Simulation summary

HSE06 predicts that the tantalum silicide Ta3Si (space group I4/mmm) (remark: doubtful: it includes the strain energy of another functional's geometry) has an enthalpy of formation of -0.14 eV per atom. In experiments on Ta3Si (P42/n), the formation enthalpy is -37 kcal/mol (298 K).
SevenNet-l3i5 (machine-learned potential) predicts that the Mg-Sc-Zn compound MgSc2Zn (space group Fm-3m) has an enthalpy of formation of -0.20 eV per atom.
HSE06 gives the Mo-W-V compound MoWV4 (space group F-43m) an enthalpy of formation of -0.06 eV per atom.
LDA predicts that Li4IClBr2 (space group I-4) has an enthalpy of formation of -1.79 eV per atom.
PBEsol gives the indium gallium aluminum phosphide InGa3Al2P6 (space group C222) an enthalpy of formation of -0.42 eV per atom.
rVV10 predicts that Ti3WSSe7 (space group Pm) has an enthalpy of formation of -0.85 eV per atom.
rVV10 predicts that PbGe5P6 (space group Cm) has an enthalpy of formation of 0.09 eV per atom.
MACE-MPA-0 (machine-learned potential) predicts that the titanium cobalt phosphide TiCo2P2 (space group P-3m1) has an enthalpy of formation of -0.79 eV per atom.
WC predicts that Sr4SnSe5 (space group R-3m) (remark: doubtful: it includes the strain energy of another functional's geometry) has an enthalpy of formation of -1.74 eV per atom.
r2SCAN gives LaAuZn2Sn (space group I4mm) an enthalpy of formation of -0.59 eV per atom.
optB88-vdW predicts that the strontium lithium arsenide SrLiAs (space group P-6m2) has an enthalpy of formation of -1.03 eV per atom.
LDA predicts that the titanium nickel copper silicide TiNiCuSi2 (space group I-4m2) has an enthalpy of formation of -0.52 eV per atom.
LAK predicts that Al3Ga5P3As4Sb (space group Pm) (remark: doubtful: it includes the strain energy of another functional's geometry) has an enthalpy of formation of -0.49 eV per atom.
r²SCAN+rVV10 predicts that Hf2SnPtSe8 (space group P3m1) has an enthalpy of formation of -0.99 eV per atom.
rSCAN predicts that indium orthovanadate (InVO4) (space group F-43m) has an enthalpy of formation of -2.14 eV per atom.
r2SCAN predicts that the lithium magnesium gallium oxide LiMgGaO3 (space group Imm2) has an enthalpy of formation of -2.48 eV per atom.
PBEsol predicts that Mg4ZnO5 (space group I4/m) has an enthalpy of formation of -2.49 eV per atom.
r2SCAN predicts that the yttrium aluminum nitride Y5AlN6 (space group Cmmm) has an enthalpy of formation of -1.70 eV per atom.
PBEsol predicts that KRbLaYS4 (space group P2/m) has an enthalpy of formation of -1.91 eV per atom.
PET-OMAD-S+D3(BJ) (machine-learned potential) gives the cesium sodium lithium selenide Cs4NaLi3Se4 (space group I-42m) an enthalpy of formation of -1.25 eV per atom.
PBEsol predicts that the magnesium zinc telluride MgZnTe2 (space group P-4m2) has an enthalpy of formation of -0.60 eV per atom.
PBEsol gives Li4Cl3Br (space group Pm-3m) an enthalpy of formation of -1.82 eV per atom.
r2SCAN gives Y2GeMoO8 (space group I-4) an enthalpy of formation of -2.91 eV per atom.
r2SCAN predicts that the titanium molybdenum vanadium nitride Ti2MoVN4 (space group P3m1) has an enthalpy of formation of -1.26 eV per atom.